DFT results

crystal & symmetry & case & theory & electron effective mass m* [m0] \\
\hline
anti-CdCl2-type Cs2O & R-3m & at 4.5 GPa & DFT (PBEsol) & 0.32 \\